Compound	Symmetry	Case	Functional	Remark	Result
a Si vacancy with added 4 H near the interface of HfO2 on Si(001)	-	3.1 Å into the Si from interface 1, the upper (001) face of Si against HfO2	r2SCAN	one site in one model; includes a wider rearrangement of the stack; its rebonding leaves an atom further out short of a bond; its depth differs with its charge; not checked against measurements	binding energy (positive if bound) relative to 4 separate atoms of interstitial H 7.9 Å into the Si (Fermi level at the VBM of Si) 6.07 eV
amorphous SiO2 slab bearing 4.1 OH per square nanometer of surface	-	band of the N-C stretch of CH3 bonded to N (mixed with the N-C stretch of CH2 bonded to C and N; one mode per cell) at the reacting site after the step O-H* + (O)2Hf(NEtMe)2* → (O)3Hf(NEtMe)* + HNEtMe (earlier: Hf(NEtMe)4 binds at O-H and loses NEtMe as HNEtMe, then the grafted group loses NEtMe as HNEtMe to another O-H), A_cell = 1.5 nm²	r2SCAN+rVV10	one small patch, and a learned potential made the glass; the product may have lower forms	average interatomic distance in the bonds that stretch 1.452 Å; Cartesian IFC between the bonded atoms in the bond direction 20.2 eV/Å²; relative contribution of the named vibration to the band 39 %
amorphous Ga-Zn-O with Ga:Zn = 1:1	-	Zn atom (bonded to 4 O; 2.51 Å from the defect) at an O vacancy (charge +2; the missing O was bonded to 2 Ga and 1 Zn; nearest metals Ga at 1.8 Å, Zn at 2.5 Å, Ga at 2.6 Å, Ga at 2.7 Å and Ga at 3.4 Å)	r2SCAN	such values missed their lab check; a learned potential made the glass; includes a lasting rearrangement of the glass	⁶⁷Zn quadrupole coupling C_Q (eQV_zz/h) -23.4 MHz; η_Q 0.80
Nb	Im-3m, no. 229	one chlorine atom captured by a single vacancy, equilibrium vacancies, 1 bar HCl + 1 bar H2, compound formation excluded	RPBE on rescaled r2SCAN geometries	not checked against measurements	log₁₀ solubility of Cl (Cl/host atomic ratio) at 100 °C -35.4; log₁₀ solubility of Cl (Cl/host atomic ratio) at 400 °C -21.3; log₁₀ solubility of Cl (Cl/host atomic ratio) at 800 °C -14.7
GaAl7N8	Cm	Au on Ga's site, an ordered alloy, in the growth that favours it most, with chemical potentials relative to the elements of -0.17 eV for Au and -0.27 eV for Ga	r2SCAN with HSE06 band edges	not checked against measurements	formation energy E_f of the defect with charge +2 for a Fermi level at the top of the valence band 5.02 eV; formation energy E_f of the defect with charge +1 for a Fermi level at the top of the valence band 5.24 eV; formation energy E_f of the defect with charge 0 for a Fermi level at the top of the valence band 6.63 eV; formation energy E_f of the defect with charge -1 for a Fermi level at the top of the valence band 8.87 eV; formation energy E_f of the defect with charge -2 for a Fermi level at the top of the valence band 11.70 eV; defect formation energy with E_F halfway between the VBM and CBM 6.26 eV
hydroxylated monoclinic HfO2(-111) with terminal and bridging OH densities of 2.3 and 2.3 nm⁻² respectively	-	band of the symmetric Hf-O stretch of OH bonded to two Hf (mixed with the antisymmetric Hf-O stretch of O bonded to four Hf; one mode per cell) at the reacting site after the step O-HfCl3* + H2O → O-HfCl2(OH)* + HCl (earlier: HfCl4 binds at O-H and loses Cl as HCl), A_cell = 1.3 nm²	PBEsol	not checked against measurements; the product may have lower forms; less sure, as it couples to atoms that were held	IR intensity per cell with the field normal to the surface 6.0 km/mol
formation of cyclo[CCCHCHCHCH]* and H* from cyclo[CCHCHCHCHCH]* on the Ir(100) facet	-	-	r2SCAN+rVV10//rev-vdW-DF2	the same calculation in rev-vdW-DF2 missed its lab check	activation barrier relative to the adsorbed reactant 0.36 eV
solid V(S2CNEt2)2O	-	molecular crystal, space group P21/c, Z = 4 in the primitive cell	rev-vdW-DF2	-	D_calc 1.515 g/cm^3; lattice parameter (unique axis) 13.850 Å
amorphous In-Ga-Zn-O (In:Ga:Zn = 1:1:2)	-	11 O atoms (those within 4 Å of the defect) at an O vacancy (charge 0; the missing O was bonded to 1 Ga and 3 Zn; nearest metals Ga at 1.4 Å, Zn at 1.7 Å, Zn at 1.7 Å, Zn at 2.3 Å and Zn at 3.3 Å)	r2SCAN	not checked against measurements; a learned potential made the glass	site-averaged initial-state O 1s CLBE shift relative to the same sites without the defect 0.03 eV
entrance-channel complex of the gas-phase MoO2Br2 + CH3CH2OH → MoO2(CH3CH2O)Br + HBr protolysis	-	singlet state	PBE0-D3(BJ)//ωB97X-D3(BJ)	not checked against measurements	relative enthalpy at 298 K (vs. separated reactants) -43.3 kJ/mol
Mg1 O1	-	substitutional Cu impurity at the Mg site, charge +1, spin 1, about Oh symmetry, nucleus: Mg with 6 O at 2.07 to 2.21 Å, 4.24 Å from the atom with the most spin, mean of 6 alike	r2SCAN on HSE06 geometries	the isotropic part lacks core polarization	A_iso(²⁵Mg) -0.43 MHz; axial component b of the ²⁵Mg hyperfine tensor (A_∥ = A_iso + 2b) -0.20 MHz
Al3 Ni2	P-3m1, no. 164	S bound to the Ni vacancy, S coordination: 7 Al, incl. E_f(V_Ni) vs. elemental Ni, S source: H2S, H2 released	r2SCAN+rVV10 on rescaled r2SCAN geometries	not checked against measurements	solution energy E_sol excluding zero-point energy 2.11 eV; zero-point-corrected dissolution energy (zero-point term from r²SCAN) 2.02 eV
O3 adsorbed on bare Ru(10-10)	-	coverage 1.09 per nm², intact	vdW-DF2	at best metastable, as a reacted form is lower in r2SCAN+rVV10	shortest bond from adsorbate O to surface Ru 1.91 Å
amorphous In-Ga-Zn-O (In:Ga:Zn = 10:1:1)	-	O atom (bonded to 3 In; 3.52 Å from the defect) at interstitial H (charge -1; as H on metal; nearest metals In at 1.8 Å, In at 2.6 Å, In at 2.9 Å, In at 3.0 Å and In at 3.1 Å)	HSE06 on r2SCAN geometries	such values missed their lab check; a learned potential made the glass; the structure isn't a minimum in HSE06; usually not the lowest form at this charge	¹⁷O quadrupolar coupling constant C_Q 4.41 MHz
clean Si(001)-(2×1) surface	-	band of the rock of SiH3 bonded to C (mixed with the bend of SiH bonded to C and two Si; the higher in wavenumber of 2 such; one mode per cell) at the reacting site after the step SiH4(g) → SiH3* + H* (at the two atoms of one dimer (bare Si and bare C)), A_cell = 2.4 nm²	PBEsol	not checked against measurements; another conformer than in r2SCAN+rVV10; the product may have lower forms; rough, from few k-points	I_IR per cell (in-plane, x + y) 360 km/mol
amorphous In-Ga-Zn oxide (In:Ga:Zn = 1:3:6)	-	O atom (bonded to 4 Zn at 1.97 to 2.07 Å), defect-free, quenched sample 7	HSE06 on r2SCAN geometries	such values missed their lab check; a learned potential made the glass	¹⁷O quadrupolar coupling constant C_Q 2.05 MHz